Computed values

crystal & symmetry & system & method & remark & result \\
\hline
IrAl & Pm-3m & free-standing 0.78 nm thick (111) film, 9 atomic layers, both faces Al-terminated & RPBE on rescaled r2SCAN geometries & this method missed its lab check on elements' work functions & electron work function 4.55 eV \\
bare (0001)-oriented cobalt surface & - & surface Co atom (bonded to 9 Co, and to Si of the adsorbate; level with the adsorbate-free surface's top heavy atom; one of 3 alike) beside reacted SiMe3Cl (split into C2H6Si (on Co), CH3 (on Co) and Cl (on Co)), 1.19 nm⁻² coverage & r2SCAN ΔSCF on r2SCAN+rVV10 geometries & its lab check passed, but had no case like this; its calibration, in a metal, may not carry over; other products may be lower; about the mean of a spin-split line & cobalt 2p3/2 electron binding energy below the Fermi level after calibration against a single experimental peak 778.42 eV \\
the aqueous half-reaction [Ir(OH)4(H2O)2] + H⁺ + e⁻ ⇌ [Ir(OH)3(H2O)3] & - & - & r2SCAN-D4/SMD//B3LYP-D4 with no outer waters & the same calculation in ωB97M-V/SMD missed its lab check; the method's mean absolute error on like measurements is 0.26 V & standard reduction potential vs. SHE 0.16 V \\
a vacancy of O at the 180° domain wall on (010) in polar orthorhombic (Pca21) HfO2 & - & with the tetragonal pattern kept and the polar layers in register, charge 0, defect at (0.25, 0.75, 0.25) of the non-polar parent's cell, 3-fold O site, one defect per 53 Å² of wall, wall moving with oxygen staying in its cation tetrahedron & HSE06 on r2SCAN+rVV10 geometries & not checked against measurements & activation energy for the domain wall to step through the defect (easier direction) 0.123 eV; E$_a$ for the wall step through the defect, harder direction 0.123 eV; largest overall uphill energy for the domain wall to get past the defect, easier of the two directions 0.328 eV; overall barrier to wall passage through the defect, higher-barrier direction 0.329 eV; domain-wall propagation barrier in the absence of the defect, at equal wall area 0.254 eV \\
gas-phase dissociative ionization e⁻ + Si(iPr)Cl3 → Si(iPr)Cl2 + Cl⁺ + 2 e⁻ & - & - & CCSD(T)//ωB97X-D3(BJ) & not checked against measurements & thermodynamic threshold (T = 0 K) 17.71 eV \\
N$_2$ adsorbed on ethylbenzene-precovered Ru(0001) (1.3 PhEt/nm²) & - & 1.59 nm² cell, PhEt: ethylbenzene & optB88-vdW//rev-vdW-DF2 & the same calculation in rev-vdW-DF2 missed its lab check on clean surfaces; the clean surface's cell may differ in width & change in adsorption energy relative to the clean surface (positive = weaker binding) -0.01 eV \\
hydroxyl-terminated α-Al$_2$O$_3$(0001), 15.3 bridging OH per nm² & - & reaction O-H* + Ti(OiPr)4 → O-Ti(OiPr)3* + iPrOH (first ligand exchange), surface cell area 1.37 nm² & HSE06-D3(BJ)//r2SCAN+rVV10 & r2SCAN+rVV10 missed its lab check on barriers & E$_a$ from the adsorbed state 0.98 eV; transition-state energy relative to the separated reactants -0.79 eV; reverse barrier from the adsorbed products 1.17 eV; energetic span of the reaction path, desorption included (largest rise from any state to a later one) 0.98 eV \\
Cl substituting for Al at the metastable form of the coincidence interface of Al-terminated θ-CuAl2(001) with Ta-terminated WC-type TaN(0001) & - & solute on an Al site 0.6 Å from the interface, one per 1.08 nm², 3:15 cell match, 15° rotation, TaN strain 0.1% and -3.7% & r2SCAN meta-GGA & not checked against measurements; an idealized interface, with no sites tried inside the TaN; the clean interface may be only metastable & impurity segregation energy with respect to a substitutional lattice site in bulk CuAl$_2$ (negative if bound) -0.14 eV \\
the gas-phase ion-pair formation e⁻ + InHF → InH⁺ + F⁻ + e⁻ & - & - & B2GP-PLYP-D3(BJ)//ωB97X-D3(BJ) & not checked against measurements & thermodynamic threshold (T = 0 K) 8.14 eV \\
cubic rocksalt (B1) Al$_{0.75}$Sc$_{0.25}$N with 33.3% gallium substitution on the cation sublattice & - & zero stress, one Al$_{20}$Ga$_{16}$Sc$_{12}$N$_{48}$ special quasirandom structure (SQS) & DFT-LDA & - & a lattice parameter 4.190 Å \\
SiH$_2$I$_2$ on clean NiSi(010) (Pnma setting, b the shortest axis) & - & molecular adsorbate, areal density 0.89 nm⁻² & r2SCAN+rVV10 & partly dissociated, with a bond stretched by over 18%; the thin slab distorts; the surface is metastable, as it has a lower form; at best metastable, as a reacted form is lower in r2SCAN+rVV10 & shortest bond length between an I atom of the adsorbate and an Si atom of the surface 2.62 Å; min d(Si–Si) (adsorbate–substrate) 2.38 Å; largest change in I–Si bond distance upon adsorption 0.485 Å; largest change in Si–H bond distance upon adsorption 0.018 Å \\
non-crystalline SiO$_2$ with 4.1 surface OH groups per square nanometer & - & reaction O-H* + HfCl4 → O-HfCl3* + HCl at a full inhibitor layer of pivalic acid (bound by tBuCOOH + OH* → C5H9O2* + H2O; 2.8 per nm²), less one molecule per cell,, 1.45 nm² surface unit cell & rev-vdW-DF2//r2SCAN+rVV10 & not checked against measurements; one patch of a glass that a learned potential made; the slab has a lower form & transition-state energy relative to the separated reactants -0.40 eV; activation barrier relative to the adsorbed state 0.56 eV; ΔE‡ shift of the TS level by the inhibitor (inhibited − uninhibited, best site on each) 0.06 eV; energy of the adsorbed products relative to the separated reactants -0.75 eV; ΔE, separated reactants → separated products -0.35 eV \\
β-SiC & - & $\mathrm{Nb_{C}}$ defect, q = +3, Nb relaxed off-site to a vacancy–interstitial-like geometry, no electron–phonon scattering, defect density 1e20 cm⁻³ & HSE06 (partly with r2SCAN force constants) + T-matrix and Boltzmann transport & the same calculation in r2SCAN missed its lab check on dopants that give free carriers & mean inverse phonon lifetime at 2 THz from the defect mass difference alone 0.67 ns⁻¹; mean inverse phonon lifetime at 3 THz from the defect mass difference alone 4.8 ns⁻¹; mean inverse phonon lifetime at 4 THz from the defect mass difference alone 28 ns⁻¹; mean inverse phonon lifetime at 6 THz from the defect mass difference alone 340 ns⁻¹; mean inverse phonon lifetime at 8 THz from the defect mass difference alone 98 ns⁻¹; mean inverse phonon lifetime at 12 THz from the defect mass difference alone 66 ns⁻¹ \\
zinc- and zirconium-codoped wurtzite GaN, with 4.17% and 4.17% of cation sites occupied, respectively & - & zero stress, one Ga$_{44}$Zn$_2$Zr$_2$N$_{48}$ special quasirandom structure (SQS) & r2SCAN+rVV10 & not checked against measurements & basal-plane static dielectric constant at fixed strain 9.94; static relative permittivity ε$_r$ along c at constant strain 11.23 \\
amorphous InGaZnO4 of low density (4.75 g/cm³) & - & O atom (neighbours Zn at 2.02 Å (which has 3 O), Zn at 2.08 Å (3 O), In at 2.16 Å (5 O), In at 2.16 Å (5 O); 2.65 Å from the defect) at an O vacancy holding two H (charge +1; as two H on metals; the missing O was bonded to 1 In and 3 Zn; nearest metals Zn at 1.8 Å, In at 2.0 Å, Zn at 2.1 Å, Zn at 3.0 Å and Zn at 3.1 Å) & HSE06 on r2SCAN geometries & a learned potential made the glass; the structure isn't a minimum in HSE06; this form is never the stable one in HSE06 & one-third of the trace of the ¹⁷O hyperfine tensor -2.4 MHz; smallest-magnitude principal value of the ¹⁷O hyperfine tensor 3.3 MHz; ¹⁷O hyperfine principal value (intermediate in magnitude) 3.4 MHz; principal ¹⁷O HFCC (largest in magnitude) -14.0 MHz \\
reaction of HF with GaCl$_2$(H$_2$O)–PH$_2$ (model compound for GaP) that cleaves the Ga–P linkage in aqueous solution & - & extra explicit waters: 3, etchant: 1 M, path: new group binds to the metal first & ωB97M-V/C-PCM//B3LYP-D4 & this method missed its lab check; the metal has fewer neighbors than in many solids, so may react far more easily than its film; the metal may hold too few waters; ωB97M-V's barriers on metals are below measured ones & effective activation Gibbs energy at 25 °C (maximum rise above the lowest preceding minimum, reactants included) 39.7 kJ mol⁻¹; log10 k (Eyring, per bond, k in s⁻¹, 25 °C, 1 M etchant) 5.8 \\